First-principles data

[ωB97M-V//ωB97X-D3(BJ)] gas-phase dissociation GaMe(OMe) → GaMe + OCH3 (remark: not checked against measurements): bond dissociation energy at 0 K = 2.20 eV
[HSE06-D3(BJ)//r2SCAN+rVV10] Si(100)-(2×1), with one H on each dimer atom, etch step (*Si)2(*SiH)SiF + HF(g) + H2O(g) → (*Si)(*SiH)SiF2 + *SiH + H2O(g) (HF breaking the Si-Si back bond, with H2O as the proton's relay; biaxially strained by -2%), 1.14 nm² cell (remark: its k-points omit Γ, so the gap may be too wide): calculated gap between the highest occupied and lowest unoccupied levels of the thin slab before reaction, including surface states = 2.07 eV, vacuum-aligned HOMO level of the starting slab = -5.50 eV, lowest unoccupied level of the slab relative to the vacuum level before reaction = -3.43 eV, calculated electronic gap of the thin product slab (surface states included, no gas-phase products present) = 2.11 eV, slab HOMO energy vs. vacuum after reaction, with any gas-phase product removed = -5.68 eV, vacuum-aligned lowest unoccupied level of the product slab, free of gaseous products = -3.57 eV
[DFT-HSE06] ZnInGaO4 (R3m), Nb dopant on a Zn site, ordered cell, defect charge +3 (remark: its small supercell probably lowers the symmetry): smallest eigenvalue of the on-site force-constant matrix of Nb = 35.8 eV/Å², intermediate principal value of the onsite force-constant tensor Φii of the niobium atom = 47.4 eV/Å², on-site spring constant k_max of niobium in the direction of greatest stiffness = 47.5 eV/Å²
[PBEsol at r2SCAN's lattice] Si2N2O (Cmc21), N on O's site, charge -1, Cs symmetry, local vibrational mode: the highest of 2, an asymmetric Si-N-Si stretch (remark: its lab check passed, but had no case like this): mode frequency (harmonic) = 1281 cm^-1
[r2SCAN with semicore states] amorphous In-Ga oxide (In:Ga = 1:5), Ga atom (bonded to 4 O at 1.81 to 1.88 Å) (the higher in coupling of 2 such), defect-free, quenched sample 2 (remark: such values missed their lab check; a learned potential made the glass): ⁷¹Ga quadrupole coupling C_Q (eQV_zz/h) = -14.0 MHz
[HSE06 ΔSCF on r2SCAN+rVV10 geometries] hydroxylated monoclinic HfO2(-111) surface (2.3 terminal OH/nm², 2.3 bridging OH/nm²), surface Hf atom (bonded to 6 O, and to O of the adsorbate; 1.6 Å below the adsorbate-free surface's top heavy atom) beside the adsorbed product of the step O-Hf(NEtMe)3* + H2O → O-Hf(NEtMe)2(OH)* + HNEtMe (earlier: Hf(NEtMe)4 binds at O-H and loses NEtMe as HNEtMe), adsorbate coverage of 0.76 per nm² (remark: its lab check passed, but had no case like this; the product may have lower forms; less sure for a transition metal in a compound): Hf 4f7/2 relative binding energy (substrate line set to zero) = 0.17 eV
[ωB97X-D3(BJ)] gaseous MnI(CO)4⁺, sextet, cation of: tetracarbonyliodomanganese (remark: a ground state's spin is unsure): internuclear separation R(Mn–I) = 2.494 Å, r(Mn-C) (center to ligand) = 2.401 Å, smallest C–Mn–C bond angle = 86 deg, largest C–Mn–C bond angle = 154 deg, smallest carbon–manganese–iodine angle = 103 deg, widest angle at manganese between Mn–C and Mn–I bonds = 105 deg
[harmonic transition-state theory on r2SCAN+rVV10//rev-vdW-DF2] reaction Ni(dmap)* → Ni* + dmap* on Ni-terminated δ-Ni2Si(100) (axes b < a < c), dmap: 1-dimethylamino-2-propoxide (remark: the same calculation in rev-vdW-DF2 missed its lab check on barriers): log10 k_fwd (s⁻¹) at 200 °C = 0.3, log10 k_fwd (s⁻¹) at 300 °C = 2.6, log10 k_fwd (s⁻¹) at 400 °C = 4.3, log10(k_rev/s⁻¹) at 300 °C, per site at unit coverages = 1.7
[HSE06-D3(BJ)//r2SCAN+rVV10] a-Al2O3 (7.2 OH/nm²), reaction [C5H7O2]* + MoO2Cl2 → Cl* + [C5H7O2]MoO2Cl* at a full inhibitor layer of acetylacetone (enol) (bound by Hacac + OH* → C5H7O2* + H2O; 3.6 per nm²), surface cell area 1.11 nm² (remark: not checked against measurements; a product has no bond to the surface, and might desorb; one patch of a glass that a learned potential made; the slab has a lower form): reaction energy from the separated reactants to the adsorbed products = -1.28 eV
[HISS] interstitial H in amorphous In-Ga oxide (In:Ga = 2:1), 180-atom sample no. 7, Fermi level at the conduction band minimum, against ½H2 (remark: a learned potential made the glass; the activation energy is too high, to judge by measurements): sum of the lowest formation energy and the long-range migration barrier, charge +1 = 0.37 eV
[ωB97M-V//ωB97X-D3(BJ)] O⁻ formation from gaseous RuO3F by electron-induced ion-pair dissociation, leaving RuO2F⁺ (remark: not checked against measurements; unsure, as CCSD(T) disagrees; the double hybrid and the other functionals disagree; a ground state's spin is unsure): minimum energy thermochemically required for the reaction at 0 K = 12.37 eV
[r2SCAN+rVV10] Si-substituted rutile TiO2 (1 Si_Ti per 8-f.u. cell), pseudomorphic (110) layer, equibiaxial strain -2%, crystal symmetry C2/m (remark: not checked against measurements; for one orientation of the dopants): ΔE_strain relative to the unstrained structure = 47.3 meV per formula unit, average biaxial stress (+ tensile, − compressive) = -12.8 GPa